Q: What does r²SCAN+rVV10 give for the Pt(111)/w-Al0.67Sc0.33N(0001)/Pt(111) capacitor in short circuit (8 cation planes thick, ordered alloy with zigzag chains of the rarer cation, fcc Pt strained to fit the film, abrupt single-domain model, polarized from bottom to top, with one N vacancy in the layer of cation plane 6 from the bottom, one per 55 Å², neutral cell, planes counted from the interface that the polarization points away from) (remark: not checked against measurements)?
A: The mean QTAIM charge of the cations in cation plane 7 is 2.22 e and the mean QTAIM charge of the cations in cation plane 8 is 2.18 e.